Calculated properties

Task: estimate the HSE result for Re on Ge's site in zinc-blende GeSi (space group F-43m).
Answer: minimum Re–Si interatomic distance in charge state 0 2.36 Å, displacement of Re from the lattice site in charge state 0 0.10 Å, minimum Re–Si interatomic distance in charge state -1 2.33 Å and displacement of Re from the lattice site in charge state -1 0.02 Å

Q: What does HSE06-D3(BJ)//r2SCAN+rVV10 give for the reaction pyrrole → NC4H4* + H* (by N-H scission) on amorphous Al₂O₃ with 7.2×10¹⁴ OH/cm² (1.11 nm² cell) (remark: not checked against measurements; one patch of a glass that a learned potential made; the slab has a lower form)?
A: The final-state energy with products adsorbed, relative to reactants at infinite separation is 0.24 eV.

Task: estimate the r2SCAN+rVV10 result for wurtzite-structure Al₀.₈₃Sc₀.₁₇N with 16.7% of its cation sites occupied by Lu (stress-free, one quasi-random Al32Sc8Lu8N48 cell, uniform polarization reversal through the layered hexagonal structure) (remark: not checked against measurements).
Answer: activation barrier for ferroelectric switching 126.2 meV per formula unit, energy of the polarization-reversed state with respect to the starting state, for a fixed dopant arrangement -7.0 meV per formula unit and ferroelectric polarization Ps along c, half of the total reversal 2P_s 109.6 μC/cm2

Task: estimate the r2SCAN-D4/SMD//B3LYP-D4 result for the Si-Ge oxidation reaction of SiHF₂-GeH₃ (a molecular model of SiGe) with aqueous peroxyacetic acid (3 further explicit waters, etchant at 1 mol/L, multistep oxidation) (remark: this method missed its lab check).
Answer: ΔG(separated reactants → reactant complex) at 25 °C 24.5 kJ mol⁻¹, ΔG‡(TS1) vs. separated reactants (Si–O formation + H transfer, 25 °C) 22.2 kJ mol⁻¹, relative Gibbs energy of the intermediate adduct (25 °C, separated reactants taken as zero) 17.5 kJ mol⁻¹, Gibbs energy at 25 °C of the 2nd TS (forming bond Ge–O, breaking bonds Si–Ge and O–O, one hydrogen transfer) minus that of the separated reactants 11.1 kJ mol⁻¹ and G_rel of the product complex (25 °C, reference: infinitely separated reactants) -445.6 kJ mol⁻¹

Q: What does HSE06 on r2SCAN geometries give for a Zn atom (bonded to 4 O; 2.44 Å from the defect) at interstitial H (charge -1; as a hydroxyl; nearest metals Zn at 2.4 Å, In at 2.7 Å, Zn at 2.8 Å, In at 2.9 Å and In at 2.9 Å) in InGaZnO₄ in a low-density amorphous state at 5.24 g/cm³ (remark: such values missed their lab check; a learned potential made the glass; it may ionize in a larger cell; metals trap two of the electrons, and in HSE06 such forms are almost never as stable as charge +1)?
A: The nuclear quadrupole coupling constant C_Q of ⁶⁷Zn is 25.2 MHz.

Task: estimate the B2GP-PLYP-D3(BJ)//ωB97X-D3(BJ) result for the gas-phase ion-pair dissociation e⁻ + CHF=CF → CHFC⁺ + F⁻ + e⁻ (parent molecule: 1,2-difluorovinyl radical) (remark: not checked against measurements).
Answer: Eth (thermochemical, 0 K) 12.01 eV

Task: estimate the r2SCAN-D4/SMD//B3LYP-D4 result for Si–C bond cleavage in Si(OH)₃-CH(SiH₃)₂ (SiC or SiCO cluster model) via acid hydrolysis with H₃O⁺ in water (3 further explicit waters, etchant at 1 mol/L, an alternative to the lowest path found, direct path with no adduct) (remark: this method missed its lab check; probably too high, as the hydronium must stay beside the bond).
Answer: largest free energy barrier at 25 °C measured from the reactants or any preceding minimum 161.4 kJ mol⁻¹

Task: estimate the transition-state theory on r2SCAN+rVV10 result for the reaction B-C + H2 → B-H + H-C of one molecule with one B-C bond in amorphous SiBCN with 8% H (modelled as Si28B24N54C8H10) (at one 1.72 Å bond picked for a low transition state, with the attacked B bonded to 1 N and 2 C, and the leaving C to 4 B at angles of 87°, 109° and 119° to the bond) (remark: not checked against measurements; the glass is a bond-switching model; other bonds change too; this glass's gap and easiest reactions may be those of defects; may be several orders of magnitude too high; no tunnelling or back reaction).
Answer: log₁₀ of the elementary-step rate constant in s⁻¹ once the molecule has reached the bond, at 25 °C -1.6 and log10(r/s⁻¹) for the per-bond rate r at 25 °C and an equilibrium gas pressure of 1 bar -3.0

Task: estimate the rev-vdW-DF2 result for loss of one H atom from adsorbed CH₃CCHCCH₃ to the surface, forming CH₃CCHCCH₂* and H*, on Al-terminated RuAl(100) (remark: this method missed its lab check).
Answer: activation energy from the adsorbed reactant 1.24 eV

Q: What does ωB97M-V without VV10//ωB97X-D3(BJ) give for gaseous SiS (name: silicon monosulfide)?
A: The dipole moment μ is 1.94 D.

Q: What does r²SCAN give for aluminum substituting for carbon (Al(C)) in 4H-CSi (space group #186) (4H polytype, hexagonal (h) C site, charge +1, 2 unpaired electrons)?
A: The on-site force constant of Al along the softest direction is 15.0 eV/Å², the on-site force constant of Al along the intermediate principal axis is 15.0 eV/Å² and the on-site IFC of Al (stiffest axis) is 23.3 eV/Å².

Q: What does RPBE//rev-vdW-DF2 give for the Ni(111)-mediated fragmentation of Al(CH₃)* into Al* and CH₃*?
A: The activation energy from the adsorbed reactant is 1.57 eV.

Q: What does HSE06 on r2SCAN+rVV10 geometries give for polar orthorhombic (Pca21) HfO2 with Se on 6.25% of the anion sites (stress-free, Hf32O60Se4 cell) (remark: not checked against measurements)?
A: The computed band gap Eg (counting any defect levels) is 3.39 eV.

Task: estimate the r²SCAN result for interstitial H in amorphous In-Ga-Zn-O with an In:Ga:Zn atomic ratio of 1:4:1 (charge -1, as a hydroxyl whose O is bonded to Ga at 2.00 Å, Zn at 2.00 Å, Zn at 2.12 Å, with the next O 1.8 Å from H) (remark: a learned potential made the glass; this method's wavenumbers just missed their lab check).
Answer: harmonic ν(O-H) 3396 cm^-1, bond length d(O-H) 0.981 Å and net atomic charge of H from Bader analysis 0.61 e

Q: What does rev-vdW-DF2 give for the Ta_Co defect 4.3 Å beneath the Co/Si-terminated (100) surface of CoSi?
A: The height of Ta relative to the top atomic plane of the clean surface is -4.23 Å, the deviation of the tantalum atom from the regular lattice position is 0.12 Å, the shortest Ta–Si distance is 2.44 Å, the shortest Ta–Co distance is 2.65 Å, the QTAIM charge of Ta is 0.83 e and the Δr_max (host atoms) is 0.29 Å.

Q: What does HSE give for a Si vacancy with added H near the interface of SiO2 on the polar faces of 4H-SiC (3.2 Å into the 4H-SiC from interface 1, the Si face, (0001), of 4H-SiC against SiO2) (remark: one site in one model; a broken-symmetry spin state; this method missed its lab check)?
A: The isotropic C-13 HFC of the atom with the most spin, q = 0 is 95.8 MHz.

Task: estimate the DD-PBE0 on HSE06 geometries result for titanium substituting for hafnium neighboring a vacant oxygen site (Ti(Hf)–Va(O)) in monoclinic HfO₂ (space group #14) (charge 0, spin 1, on the O site with 3 Hf at a mean 2.08 Å, about C1 symmetry, nucleus: Hf with 6 O at 2.03 to 2.16 Å, 4.08 Å from the atom with the most spin).
Answer: net unpaired spin inside the atomic Voronoi polyhedron 0.145 electrons

Task: estimate the transition-state theory on r2SCAN+rVV10 result for the reaction MoCl5 → MoCl4* + Cl* at a full inhibitor layer of acetic acid (bound by AcOH + OH* → C2H3O2* + H2O; 5.7 per nm²), less one molecule per cell, on wz-CoO(0001) with 5.7 bridging OH nm⁻², as a model of the native oxide on cobalt (1.40 nm² cell, gas at 10 Pa) (remark: not checked against measurements; from a constrained structure, not a true saddle; in the adsorbed product the ligand only bridges to the surface; its electronic state is in doubt; other bonds change too; the rate leaves out the wait in a deeper state, so may be far too fast; the top may be a constrained point on the way into the layer; with estimated vibrations).
Answer: log10 of the net rate per site in s⁻¹ at 250 °C, for this reaction in the absence of competing ones 4.1, log10 of the net rate per site in s⁻¹ at 400 °C, for this reaction in the absence of competing ones 4.1 and log10 of the net rate per site in s⁻¹ at 550 °C, for this reaction in the absence of competing ones 4.0

Task: estimate the rev-vdW-DF2 result for the reaction Ni(CH2CHCH2)(Cp)* → Ni(CH2CHCH2)* + (Cp)* on Al/Ni-terminated NiAl(110) (remark: this method puts whole depositions too far uphill).
Answer: ΔE of reaction with adsorbates at infinite separation -0.82 eV

Q: What does RPBE//rev-vdW-DF2 give for conversion of one Mo(C₆H₆)(CO)₃(g) with 6 HCOOH(g) to Mo(s), releasing 15 CO(g) and 9 H₂(g) (remark: this method missed its lab check, putting depositions too far uphill)?
A: The electronic energy of reaction is 14.69 eV, the Gibbs reaction energy at 200 °C, all gases at 1 bar each is 0.68 eV, the Gibbs reaction energy at 300 °C, all gases at 1 bar each is -1.70 eV and the Gibbs reaction energy at 400 °C, all gases at 1 bar each is -4.09 eV.

Q: What does r²SCAN give for an O atom (bonded to 2 In and 2 Zn; 3.44 Å from the defect) at interstitial H (charge -1; as a hydroxyl; nearest metals Zn at 2.3 Å, Ga at 2.4 Å, Zn at 2.7 Å, In at 2.8 Å and Ga at 2.8 Å) in amorphous In-Ga-Zn-O (In:Ga:Zn = 3:1:2) (remark: not checked against measurements; a learned potential made the glass; it may ionize in a larger cell; metals trap two of the electrons, and in HSE06 such forms are almost never as stable as charge +1; includes a lasting rearrangement of the glass; without the cell's charged background, about 0.2 eV higher per unit of positive charge; with the core hole its sign may differ)?
A: The initial-state contribution to the O 1s binding energy shift from the average over O atoms in the defect-free film is 0.06 eV and the O 1s BE shift (initial state only, same atom, defective minus pristine) is 0.18 eV.

Q: What does HSE give for vacant O site near the boundary between non-crystalline HfO₂ and non-crystalline In₃GaZn₂O₈ (0.5 Å into the amorphous In3GaZn2O8 from interface 1, at a site bonded to 1 Ga + 1 Hf + 1 Zn, Fermi level at the VBM of amorphous In3GaZn2O8, against O2 molecules) (remark: one site in one model; a lower structure may be missing; not checked against measurements)?
A: The formation energy, charge state +2 is 0.13 eV.

Q: What does HSE06-D3//r2SCAN+rVV10 give for W(CO)₆ adsorbed on the β-Si₃N₄(0001) surface bearing 6.0 F and 6.0 NH groups per nm² (coverage 0.67 per nm², intact) (remark: not checked against measurements)?
A: The electronic adsorption energy ΔE_ads, exothermic negative is -0.60 eV.

Task: estimate the LAK on r2SCAN geometries result for Ge-doped GaN (P63mc, 1.39% of N sites substituted, 6.1×10²⁰ cm⁻³) (periodic array of neutral dopants, at the undoped r2SCAN lattice, no spin-orbit coupling) (remark: not checked against measurements).
Answer: band velocity relative to the undoped band's (corrected for the array's band folding, valence band, at the level that one hole per dopant would reach) 0.97, spectral weight kept by the valence band after unfolding, at the nominal EF for one hole per dopant 68 %, share of the band on Ge (valence band, at the level that one hole per dopant would reach) 0.2 % and share of the band on the replaced atom before doping (valence band, at the level that one hole per dopant would reach) 1.1 %

Q: What does ωB97M-V//ωB97X-D3(BJ) give for the gas-phase ion-pair formation e⁻ + Hacnac → CH3NHC(CH2)CHC(O)CH3⁺ (rearranged) + H⁻ + e⁻ (parent molecule: 4-methylamino-3-penten-2-one) (remark: not checked against measurements)?
A: The Eth (thermochemical, 0 K) is 9.96 eV.

Q: What does HSE06 on r2SCAN+rVV10 geometries give for polar orthorhombic (Pca21) HfO₂ with Sr on 3.12% of the cation sites and compensating vacancies on 1.56% of the O sites (stress-free, one quasi-random Hf31SrO63 cell, lowest unconstrained path found for polarization reversal in 32 formula units) (remark: not checked against measurements)?
A: The activation barrier for ferroelectric switching is 65.8 meV per formula unit.

Q: What does ωB97M-V//ωB97X-D3(BJ) give for gaseous ReH3 (name: rhenium trihydride) (remark: a ground state's spin is unsure)?
A: The energy of the relaxed cation relative to the cation at the neutral geometry is -1.36 eV.

Q: What does r²SCAN give for O-vacancy defect near the interface of an amorphous SiO₂ film on amorphous InGaZnO₄ (model #2) (1.8 Å into the amorphous SiO2 from interface 2, total charge +1, reaction: H in the O vacancy → the vacancy + H on a nearby anion) (remark: one path at one site in one model; not checked against measurements)?
A: The forward barrier height is 2.27 eV, the activation energy for the reverse reaction, Ea,r is 0.35 eV and the energy of reaction (final minus initial state) is 1.92 eV.

Q: What does a collision-limit estimate on ωB97M(2)//PBE0-D3(BJ) give for the gas-phase reaction HfCl3(OH) → HfCl2(OH) + Cl (remark: not checked against measurements)?
A: The upper-limit estimate of log10(k∞ / s⁻¹) at T = 200 °C is -38.7, the upper-limit estimate of log10(k∞ / s⁻¹) at T = 300 °C is -29.0 and the upper-limit estimate of log10(k∞ / s⁻¹) at T = 400 °C is -22.2.

Task: estimate the rev-vdW-DF2 result for decomposition of adsorbed Rh(CH₂CHCH₂)₂(CH₂CHCH) to adsorbed Rh(CH₂CHCH₂)₂ and adsorbed CH₂CHCH on the Rh(111) surface (remark: the saddle has no imaginary mode on a rigid slab).
Answer: length of the breaking Rh-C bond in the transition state 2.67 Å, Bader charge on the adsorbate in the transition state (net) -0.34 e and zero-point energy correction to the forward activation energy -0.03 eV

Q: What does GGA-PBEsol give for Mo substituting for Si at the (011) twin boundary in C54 TiSi2 (one solute atom per 1.13 nm², with a the shortest axis and c the longest) (remark: not checked against measurements; the fracture surfaces are metastable)?
A: The Rice-Wang strengthening energy per solute atom (positive = strengthening, negative = embrittling), solute in its most stable site on either fracture surface is -0.55 eV.

Q: What does HSE06+D3(BJ)//r2SCAN+rVV10 give for a Cu adatom on bare GaN(10-10) (unreacted with the surface) (remark: the same calculation in r2SCAN+rVV10 missed its lab check)?
A: The atomic binding energy to the surface, referenced to the atom in vacuum (positive if bound) is 2.15 eV.